DFT results

When an In atom (bonded to 6 O at 2.03 to 2.39 Å; 0.9 Å from the defect's centre; 2.3 Å into the amorphous InGa3Zn2O8 from the interface) at a Ga vacancy with added H (charge +1; spin moment 1 μB; 1.4 Å into the amorphous InGa3Zn2O8 from the interface) in a stack of amorphous HfO2 on amorphous InGa3Zn2O8 is calculated with r²SCAN ΔSCF on HSE06 geometries (remark: atoms' shifts narrowly missed their lab check; one small model of the interface; the mean of any spin-split line; includes a wider rearrangement of the stack; atoms move off their sites; the passivant doesn't stay bonded at the defect), the In 3d XPS peak shift toward higher binding energy from the average position inside the amorphous InGa$_{3}$Zn$_{2}$O$_{8}$ before the defect is introduced is 0.12 eV.

When an In atom (with a share of the trapped electrons; neighbours O at 2.16, 2.21, 2.39 and 2.52 Å; nearest metal In at 3.09 Å; 2.83 Å from the defect) at interstitial H (charge -1; as a hydroxyl; nearest metals In at 2.5 Å, Ga at 2.7 Å, In at 2.8 Å, In at 2.8 Å and Ga at 2.9 Å) in a-InGaO (In:Ga = 2:1) is calculated with LAK ΔSCF on r²SCAN geometries (remark: not checked against measurements; a learned potential made the glass; it may ionize in a larger cell; metals trap two of the electrons, and in HSE06 such forms are almost never as stable as charge +1; includes a lasting rearrangement of the glass; without the cell's charged background, about 0.2 eV higher per unit of positive charge), the ΔBE(In 3d) relative to the In mean in the defect-free film is -0.51 eV.

When an In atom (with a share of the trapped electrons; neighbours O at 2.07, 2.16, 2.26, 2.37 and 2.39 Å; nearest metal In at 2.94 Å; 6.71 Å from the defect) at an O vacancy holding one H (charge -1; as H on metal; the missing O was bonded to 3 In and 1 Zn; nearest metals In at 1.8 Å, In at 2.3 Å, Zn at 2.7 Å, In at 3.7 Å and In at 3.8 Å) in a-InZnO (In:Zn = 2:1) is calculated with HSE06 ΔSCF on r²SCAN geometries (remark: not checked against measurements; a learned potential made the glass; it may ionize in a larger cell; metals trap two of the electrons, and in HSE06 such forms are almost never as stable as charge +1; without the cell's charged background, about 0.2 eV higher per unit of positive charge), the ΔBE(In 3d) relative to the In mean in the defect-free film is -0.57 eV.

We ran HSE06 ΔSCF on r²SCAN geometries on an In atom (neighbours O at 2.09, 2.14, 2.17, 2.23 and 2.46 Å; H at 1.83 Å; nearest metal Zn at 2.80 Å; 1.83 Å from the defect) at an O vacancy holding two H (charge 0; as two H on metals; the missing O was bonded to 3 In and 1 Zn; nearest metals Zn at 1.9 Å, In at 2.1 Å, In at 2.2 Å, In at 2.8 Å and In at 3.0 Å) in a-InZnO (In:Zn = 1:1) (remark: not checked against measurements; a learned potential made the glass) and found that its ΔBE(In 3d) relative to the In mean in the defect-free film is -0.20 eV.